DFT results

## YRbO$_2$ (R-3m), O$_{i}$ defect
DFT-HSE06 results
transition level above valence band (+1/0): 0.67 eV
transition level below conduction band (+1/0): 4.49 eV
transition level above valence band (0/-2): 3.33 eV
transition level below conduction band (0/-2): 1.83 eV

## zinc-blende InP (F-43m), P on In's site next to Si on In's site
DFT-r2SCAN results
transition level above valence band (+3/+2): 0.04 eV
transition level above valence band (+2/+1): 0.30 eV

## ThNBr (P4/nmm), Th vacancy
r2SCAN+rVV10 with HSE06 band edges results
transition level above valence band (+2/+1): 1.41 eV
transition level below conduction band (+2/+1): 2.22 eV
transition level above valence band (+1/-4): 1.71 eV
transition level below conduction band (+1/-4): 1.91 eV

## AuNa$_2$Sb (Cmcm), Mg$_{Na}$ defect
r2SCAN+rVV10 with HSE06 band edges results
remark: further charges may be stable
transition level above valence band (+1/0): 0.66 eV
transition level below conduction band (+1/0): 0.01 eV

## spinel ZnY$_2$Se$_4$, N$_{Se}$ defect
DFT-HSE06 results
transition level above valence band (+1/-1): 0.36 eV
transition level below conduction band (+1/-1): 0.70 eV

## CaBa$_2$Te$_3$ (P-3m1), H$_{i}$ defect
r2SCAN+rVV10 with HSE06 band edges results
transition level above valence band (+1/-1): 1.06 eV
transition level below conduction band (+1/-1): 1.12 eV

## Zn$_2$CdTe$_3$ (Cc), Te$_{Zn}$ defect, position 4a, x/a = 0.0, y/b = 0.42, z/c = 0.0
DFT-HSE06 results
transition level above valence band (-1/-2): 1.58 eV
transition level below conduction band (-1/-2): 0.43 eV

## HgAg$_2$GeS$_4$ (I-42m), Li$_{Hg}$ defect
r2SCAN with HSE06 band edges results
transition level above valence band (0/-1): 0.05 eV
transition level below conduction band (0/-1): 1.18 eV

## GaZnAgTe$_3$ (Cm), F$_{Te}$ defect, position 2a, x/a = 0.5, y/b = 0, z/c = 0.73
DFT-HSE06 results
transition level above valence band (+1/-1): 0.64 eV
transition level below conduction band (+1/-1): 0.33 eV

## Ca$_5$SrO$_6$ (C2/m), Li$_{Sr}$ defect
r2SCAN with HSE06 band edges results
transition level above valence band (0/-1): 0.92 eV
transition level below conduction band (0/-1): 4.28 eV

## fluorite calcium fluoride, Vac$_{Ca}$–F$_{i}$ complex
DFT-r2SCAN results
transition level above valence band (0/-1): 0.52 eV
transition level above valence band (-1/-2): 1.42 eV

## Cd$_4$Te$_3$S (Pmm2), F$_{S}$ defect
DD-RSH-CAM results
transition level above valence band (+1/-1): 1.40 eV
transition level below conduction band (+1/-1): 0.30 eV

## Mg$_4$Bi$_2$O$_9$ (P-3c1), Bi$_{Mg}$ defect, 4d site at (1/3, 2/3, 0.02)
DFT-HSE06 results
remark: further charges may be stable
transition level above valence band (+3/+2): 1.51 eV
transition level below conduction band (+3/+2): 1.34 eV
transition level above valence band (+2/+1): 1.65 eV
transition level below conduction band (+2/+1): 1.20 eV
transition level above valence band (+1/0): 2.81 eV
transition level below conduction band (+1/0): 0.04 eV

## pyrochlore lanthanum zirconate, Zr$_{La}$ defect
r2SCAN with HSE06 band edges results
remark: further charges may be stable
transition level above valence band (+1/-1): 4.41 eV
transition level below conduction band (+1/-1): 1.19 eV
transition level above valence band (-1/-3): 4.63 eV
transition level below conduction band (-1/-3): 0.97 eV

## Sr5Ga6O14 (P21/c), Co on Ga's site, site 4e at 0.1 0.73 0.74
r2SCAN with HSE06 band edges results
transition level above valence band (+1/0): 1.67 eV
transition level below conduction band (+1/0): 3.10 eV
transition level above valence band (0/-1): 3.25 eV
transition level below conduction band (0/-1): 1.51 eV

## Na$_2$KP$_3$O$_9$ (P-1), F$_{O}$ defect, Wyckoff site 2i, x = 0.39, y = 0.11, z = 0.23
DFT-HSE06 results
transition level above valence band (+1/-1): 4.60 eV
transition level below conduction band (+1/-1): 2.56 eV